First-principles data

According to r²SCAN + Landauer transport, the F interstitial at the Σ5 (210)[001] symmetric tilt GB of CsCl-structured NiAl (5.45 solute atoms/nm²) (remark: this method missed its lab check on pure metals' clean boundaries; the solute changed the boundary's structure; may not be converged) has a change in specific resistance relative to the clean grain boundary of 0.928 fΩ m², a specific resistance of 1.74 fΩ m², a mean electron reflection probability of 63.9 % and a Landauer conductance per unit area of 0.3665 ×10¹⁵ S/m². At the r2SCAN level, an W atom inserted into amorphous W36Si14N50 (optimized from starting points in the largest free-volume pockets, avg. over sites) (remark: this method missed its lab check; a learned potential made the glass; the glass settled further at some sites; other atoms move most in some hops; single hops understate the barrier to diffusion) shows a min E_m (single hop) of 1.89 eV and a solution energy at the transition state of the lowest-barrier hop (bulk W reference) of 2.27 eV. At the PW6B95-D3(BJ)//ωB97X-D3(BJ) level, the gas-phase reaction Hf(MeCp)2(CH3)2 + Si(NH2)4 → Hf(NHSi(NH2)3)(MeCp)2(CH3) + CH4 (second reactant: a molecular model of an amino group; surface modeled: silicon nitride) (remark: not checked against measurements) shows a Δ‡H at 298 K (singlet PES, referenced to separated reactants) of 52.9 kJ/mol. According to PBEsol, K interstitial migration in zinc-blende SiGe (an ordered alloy, path: the lowest for long-range travel, charge +1) (remark: not checked against measurements) has a migration barrier of 1.38 eV. At the r2SCAN level, a Ga atom (neighbours O at 1.82, 1.87 and 1.90 Å; nearest metal Zn at 3.06 Å; 1.62 Å from the defect) with the most spin in its sphere at an O vacancy (charge +1; the missing O was bonded to 1 In, 1 Ga and 2 Zn; nearest metals Ga at 1.6 Å, In at 2.1 Å, Zn at 2.5 Å, Zn at 2.5 Å and Zn at 3.7 Å) in amorphous InGaZnO4 (cooled at 3 K/ps) (remark: a learned potential made the glass; this form is never the stable one in HSE06) shows a s-like net spin within the atom's PAW radius of 0.117 electrons, a p component of the local spin magnetization in the PAW sphere of 0.114 electrons and a n_d↑ − n_d↓ in the atom's PAW sphere of 0.004 electrons. According to r²SCAN ΔSCF on HSE06 geometries, an N atom (bonded to 1 N at 1.55 Å and 2 Si at 1.69 to 1.78 Å; 0.0 Å from the defect's centre; 5.3 Å into the amorphous Si3N4 from the interface) at an N dangling bond (backed by two Si) (charge +1; 5.3 Å into the amorphous Si3N4 from the interface) in a stack of SiO2 on Si3N4 (model 2) (remark: atoms' shifts narrowly missed their lab check; one small model of the interface) has a N 1s core-level shift with respect to the mean binding energy in the interior of a-Si3N4 without the defect of 2.07 eV. According to LC-ωPBE-D3(BJ)/SMD//B3LYP-D4, the aqueous-phase hydrolysis of the Al-Sb linkage by H3O⁺ in the Al(OH)2(H2O)-SbH2 cluster representing AlSb (explicit solvation by 3 extra waters, 1 molar etchant, hydrolytic mechanism) (remark: this method missed its lab check; the change with temperature is unreliable; the metal has fewer neighbors than in many solids, so may react far more easily than its film; the metal may hold too few waters; ωB97M-V's barriers on metals are below measured ones) has a lg(k/s⁻¹) per bond from Eyring theory at 80 °C and c(etchant) = 1 mol/L of 5.8 and a lg(k/s⁻¹) per bond from Eyring theory at 160 °C and c(etchant) = 1 mol/L of 5.0. At the RPBE on r²SCAN geometries level, a substitutional Cu impurity at the N site (CuN) in hexagonal niobium nitride (NbN) (space group P-6m2) (chemical potentials bounded by the elemental phases or spontaneous vacancy formation, competing compounds not considered) (remark: not checked against measurements) shows a solution energy of Cu under Nb-rich conditions, relative to bulk Cu of 5.50 eV and a solution energy of Cu under N-rich conditions, relative to bulk Cu of 7.41 eV. At the LAK on r²SCAN geometries level, an O atom (bonded to 2 In and 2 Zn; 3.94 Å from the defect) at interstitial H (charge -1; as H on metal; nearest metals Ga at 1.6 Å, Zn at 2.1 Å, In at 3.1 Å, Zn at 3.2 Å and In at 3.3 Å) in amorphous indium gallium zinc oxide with an atomic ratio of In:Ga:Zn = 3:1:2 (remark: such values missed their lab check; a learned potential made the glass; usually not the lowest form at this charge; includes a lasting rearrangement of the glass) shows an oxygen-17 quadrupolar coupling C_Q of 0.72 MHz. According to r²SCAN+rVV10, 3-atom Sb cluster on the Mo(110) surface (lowest-energy structure found, unreacted with the surface) (remark: this method missed its lab check) has a cluster binding energy per atom vs. separated adatoms on the surface (positive = bound) of -0.16 eV, an energy cost of splitting off one atom as an isolated adatom of -0.24 eV and a per-atom atomisation energy of the adsorbed cluster into gas-phase atoms, leaving the clean slab of 4.71 eV. According to rev-vdW-DF2, the reaction Co(iPr-dad)2* → Co(iPr-dad)* + iPr-dad* on Si-terminated CoSi2(111) (iPr-dad: 1,4-diisopropyl-1,4-diazabutadiene) (remark: this method puts whole depositions too far uphill) has a ΔE of reaction with adsorbates at infinite separation of -3.36 eV. According to transition-state theory on r²SCAN+rVV10, Mo/GaN(10-10) (single adatom, bare surface) (remark: this method missed its lab check on barriers; the adatom is metastable, as it's lower once it enters or rearranges the surface; assumes that the spin changes freely along the path) has a single-path hopping rate in the second most favorable direction at 25 °C of 3e-14 s⁻¹, a single-path hopping rate in the second most favorable direction at 100 °C of 8.1e-09 s⁻¹, a single-path hopping rate in the second most favorable direction at 250 °C of 0.013 s⁻¹ and a single-path hopping rate in the second most favorable direction at 400 °C of 35 s⁻¹. According to ωB97M-V//ωB97X-D3(BJ), gaseous SiHMe(OEt) (name: ethoxohydrido(methyl)silicon) has a r_rms of the orbital vacated on vertical ionisation of 1.7 Å. According to HSE06 (relaxed in HSE06), F on O's site in amorphous Ga2O3 (remark: a learned potential made the glass; not checked against measurements) has a standard deviation σ of the site-resolved reaction energies for filling oxygen vacancies of charge 0 from ½F2 to give defects of charge +1 with the Fermi level at the bottom of the conduction band of 0.31 eV and a standard deviation σ of the site-resolved reaction energies for filling oxygen vacancies of charge +2 from ½F2 to give defects of charge +1 with the Fermi level at the bottom of the conduction band of 0.60 eV. At the ωB97X-D3(BJ) level, gaseous CoF2Cl⁻ (quartet, anion of: chlorodifluorocobalt) shows a Hirshfeld partial charge on cobalt of 0.30 e, a Hirshfeld charge q(F) per atom of -0.42 e, a Hirshfeld partial charge on chlorine of -0.45 e, a Hirshfeld spin population ρ_spin(Co) of 2.71, a Hirshfeld atomic spin population of each F of 0.10 and a Hirshfeld spin population ρ_spin(Cl) of 0.08. At the LAK + Boltzmann transport with a constant mean free path level, tetragonal SrAu2Sn2 (space group P4/nmm) (r²SCAN geometry) (remark: the same calculation in r2SCAN missed its lab check) shows an apparent carrier conc. n_Hall at 295 K (from magnitude of avg. R_H) of 2.23 ×10²² cm⁻³ and a Hall mobility at 295 K normalized to a 1 nm mean free path of 1.79 cm2/V·s.